[TASK] model 2 of the a-SiO2/a-InGaZnO4 interface with a nearby O vacancy and added N, in the amorphous InGaZnO4, 6.6 Å away from interface 1 (remark: one site in one model; a metastable level in HSE06; the glass itself may hold the carrier; a nearby site is lower; a lower state of another sort isn't counted; includes a wider rearrangement of the stack; the same calculation in HSE06 missed its lab check): (+2/+1) charge transition level above the VBM of amorphous InGaZnO4 = 0.69 eV, (+1/0) charge transition level above the VBM of amorphous InGaZnO4 = 0.25 eV
[TASK] oxygen vacancy (V_O) close to the interface between amorphous Al2O3 and amorphous InGaZnO4, 5.1 Å deep in the a-InGaZnO4 layer measured from interface 2, bonded to 2 In and 2 Zn (remark: one site in one model; one charge is only metastable; the glass itself may hold the carrier; includes a wider rearrangement of the stack; not converged with the cell's size; a lower structure may be missing; the same calculation in HSE06 missed its lab check): (+2/+1) charge transition level above the VBM of amorphous InGaZnO4 = 2.63 eV